{"formula": "bare 2×2-reconstructed Si(111) containing adatoms and rest atoms, following bromine adsorption to 5.2 × 10¹⁴ cm⁻²", "case": "1.53 nm² supercell", "xc": "r²SCAN+rVV10", "remark": "a rebuilt layer, which a real surface needn't reach; this method missed its lab check on level shifts", "highest occupied level of the slab's upper half (relative to vacuum) [eV]": -5.63, "lowest unoccupied level of the slab's upper half (relative to vacuum) [eV]": -4.44}
{"formula": "restructured, hydroxylated tetragonal-phase SrTiO3(001) slab, SrO-terminated, with OH bridging pairs of Sr and lattice OH, with 5.0 HCl per square nanometre adsorbed", "case": "1.21 nm² supercell", "xc": "HSE06//r²SCAN+rVV10", "remark": "a rebuilt layer, which a real surface needn't reach", "highest occupied level of the slab's upper half (relative to vacuum) [eV]": -6.99, "lowest unoccupied level of the slab's upper half (relative to vacuum) [eV]": -3.48}
{"formula": "bare m-ZrO2(001) + 0.9 HBr(ads)/nm² in a rearranged geometry", "case": "1.07 nm² supercell", "xc": "HSE06//r²SCAN+rVV10", "highest occupied level of the slab's upper half (relative to vacuum) [eV]": -8.26, "lowest unoccupied level of the slab's upper half (relative to vacuum) [eV]": -2.89}
{"formula": "hexagonal La2O3(0001), clean at the outset, after O→F exchange of 7.5 O per nm² with 2 F per O removed", "case": "1.20 nm² supercell", "xc": "r²SCAN+rVV10", "remark": "a rebuilt layer, which a real surface needn't reach", "highest occupied level of the slab's upper half (relative to vacuum) [eV]": -6.14, "lowest unoccupied level of the slab's upper half (relative to vacuum) [eV]": -1.07}
{"formula": "initially bare GaN(10-10), after adsorbing 6.1 Cl per nm²", "case": "0.99 nm² cell", "xc": "HSE06//r²SCAN+rVV10", "remark": "a rebuilt layer, which a real surface needn't reach", "highest occupied level of the slab's upper half (relative to vacuum) [eV]": -7.13, "lowest unoccupied level of the slab's upper half (relative to vacuum) [eV]": -4.33}